Simulation summary

| Compound | System | Method | Result |
|---|---|---|---|
| gaseous Si2H4⁺ | doublet, cation of: disilene | ωB97X-D3(BJ) | zero-point energy 0.873 eV; minimum harmonic frequency ω_min 362 1/cm; maximum harmonic wavenumber ν̃_max 2364 1/cm |
| gaseous Si(OH)(OMe)3 | name: hydroxytrimethoxysilane | ωB97X-D3(BJ) | zero-point energy 3.917 eV |
| gaseous ClNO2 | name: nitryl chloride | ωB97X-D3(BJ) | zero-point energy 0.347 eV |
| gaseous CHBr2⁺ | singlet, cation of: dibromomethyl radical | ωB97X-D3(BJ) | zero-point energy 0.447 eV |